Computed values

[DFT (r2SCAN)] SrRh5Sb3 in Cmcm: g(EF) = 0.47 per eV per atom